neutral Si–O bond hydrolysis in Si(OH)2F–OSi(OH)3 (SiO2 cluster model) in water, in neat water with 2 additional explicit waters, associative route / LC-ωPBE-D3(BJ)/SMD//B3LYP-D4 (remark: this method missed its lab check) / Gibbs energy barrier at 25 °C (largest rise from the reactants or any minimum reached first) 58.7 kJ/mol / log10 of the Eyring rate per bond in s⁻¹ (25 °C, in pure water) 2.5
SiH2Cl2 adsorbed on bare Re(0001), coverage 0.95 per nm², intact / vdW-DF2 (remark: partly dissociated, with a bond stretched by over 18%; at best metastable, as a reacted form is lower in r2SCAN+rVV10) / shortest bond from adsorbate Si to surface Re 2.51 Å
a-In–Ga–Zn–O with cation ratio In:Ga:Zn = 3:1:1, O atom (bonded to 1 In, 1 Ga and 1 Zn; 3.79 Å from the defect) at an O vacancy with one H 2.8 Å away (charge -1; as H on metal; the missing O was bonded to 3 In; the metals nearest to the vacant site are In at 1.6 Å, In at 1.8 Å, In at 2.3 Å, In at 3.2 Å and Ga at 3.6 Å) / HSE06 on r2SCAN geometries (remark: such values missed their lab check; a learned potential made the glass; it may ionize in a larger cell; metals trap two of the electrons, and in HSE06 such forms are almost never as stable as charge +1) / quadrupole coupling C_Q of ¹⁷O 4.37 MHz
o-hafnium oxide [Pca2_1, no. 29], Sr-Ta pair (Sr_Hf–Ta_Hf), charge -2, spin 1/2, about C1 symmetry, nucleus: Sr with 8 O at 2.27 to 3.05 Å, part of the defect, 3.7 Å from the atom with the most spin / DD-PBE0 on HSE06 geometries (remark: the electron may be partly the host's own) / net spin on the atom (in its Voronoi cell) 0.000 electrons
gaseous SiCl3(O2CH), name: trichloro(formato)silane / binary-encounter-Bethe (BEB) theory on G0W0 levels//ωB97X-D3(BJ) (remark: not checked against measurements) / total electron-impact ionization cross section at 100 eV 16.5 Å² / total electron-impact ionization cross section at 200 eV 13.2 Å² / total electron-impact ionization cross section at 500 eV 7.82 Å² / total electron-impact ionization cross section at 1000 eV 4.75 Å²
T-phase (P42/nmc) ZrO2 (101) film with 5 layers of metal ions and vacuum on both sides, planes indexed in a 3.6 × 3.6 × 5.2 Å lattice, strained by +3% along both in-plane axes, bare surfaces / r2SCAN+rVV10 (remark: not checked against measurements; it may have no barrier to the lower form; only metastable) / surface stress along the cell's 7.41 Å edge (positive if tensile) 2.35 N/m / surface stress perpendicular to the cell's 7.41 Å edge (positive if tensile) 2.02 N/m / magnitude of the shear surface stress along the cell's 7.41 Å edge 1.87 N/m
one Pt ad-atom on Pt(111), θ_Cl = 1/4 / PBEsol (remark: the same calculation in r2SCAN+rVV10 missed its lab check on metal adatoms; the clean slab's structure differs between functionals; the added element's arrangement is assumed; one such structure, met by chance) / adsorption energy from the free atom, once it has entered or rearranged the surface -6.265 eV
Al–O bond cleavage in AlCl2(H2O)-OAl(OH)2(H2O) (a cluster model of Al2O3) by HF in aqueous solution, extra explicit waters: 3, etchant: 1 M, path: new group binds to the metal first / r2SCAN-D4/SMD//B3LYP-D4 (remark: this method missed its lab check; includes the metal's uptake of water; the metal may hold too few waters; forms with a further bridge, which can be much lower, were left out) / Gibbs energy of the reactant complex relative to the separated reactants (25 °C) -43.5 kJ/mol / Gibbs energy of the first transition state relative to the separated reactants (Al-F forms, 25 °C) -4.6 kJ/mol / Gibbs energy of the intermediate relative to the separated reactants (with the bond whole and a new group other than water on the metal, 25 °C) -57.3 kJ/mol / Gibbs energy of the second transition state relative to the separated reactants (Al-O breaks, 25 °C) -21.4 kJ/mol / Gibbs energy of the product complex relative to the separated reactants (25 °C) -46.8 kJ/mol
low-density amorphous InGaZnO4 (5.24 g/cm³), In atom (neighbours O at 2.05, 2.06, 2.17 and 2.24 Å; nearest metal Zn at 3.00 Å; 4.99 Å from the defect) at an O vacancy with one H 3.9 Å away (charge 0; as H on metal; the missing O was bonded to 1 In, 2 Ga and 1 Zn; the metals nearest to the vacant site are In at 2.0 Å, Zn at 2.3 Å, Zn at 2.4 Å, In at 2.6 Å and Zn at 3.5 Å) / r²SCAN (remark: a learned potential made the glass; it may ionize in a larger cell; this form is never the stable one in HSE06) / net s spin on the atom (in its PAW sphere) 0.008 electrons / net p spin on the atom (in its PAW sphere) 0.002 electrons / net d spin on the atom (in its PAW sphere) 0.000 electrons
bilayer of GaSe-type In2SSe (S-In-In-Se from the bottom) sliding from AbbA BccB to AbbA CaaC stacking, stacking sequence read from the bottom up, capital letters denote anions / rev-vdW-DF2 (remark: not checked against measurements; sensitive to the choice of valence shells) / interlayer binding energy (in AbbA BccB stacking) 15.92 meV/Å² / sliding barrier (out of AbbA BccB stacking) 20.86 meV per unit cell / sliding barrier per area (out of AbbA BccB stacking) 1.538 meV/Å² / sliding barrier (out of AbbA CaaC stacking) 17.90 meV per unit cell / peak interlayer shear stress (out of AbbA BccB stacking) 335 MPa
a-GaZnO (Ga:Zn = 1:5), O atom (bonded to 4 Zn; 3.66 Å from the defect) at an O vacancy with one H 2.3 Å away (charge -1; as H on metal; the missing O was bonded to 1 Ga and 3 Zn; the metals nearest to the vacant site are Zn at 1.3 Å, Ga at 1.5 Å, Zn at 2.0 Å, Zn at 2.4 Å and Zn at 3.5 Å) / r²SCAN (remark: such values missed their lab check; a learned potential made the glass; metals trap two of the electrons, and in HSE06 such forms are almost never as stable as charge +1) / quadrupole coupling C_Q of ¹⁷O 2.42 MHz / field-gradient asymmetry η 0.66
reconstructed F-terminated amorphous SiO2, one impact of a neutral 50 eV Ar atom, 0 K slab, normal-incidence trajectory whose line lies 0.56 Å from F 1.4 Å under the top and 0.92 Å from Si 2.3 Å under the top / r2SCAN molecular dynamics (remark: the slab is thin for this impact; one trajectory, not a mean; a learned potential made the glass) / kinetic energy of the atoms that stay (at the run's end, after 290 fs) 9.37 eV / gain in potential energy (at the run's end, after 290 fs) 18.19 eV / energy carried off by the damping that stands for the surrounding solid (at the run's end, after 290 fs) 22.43 eV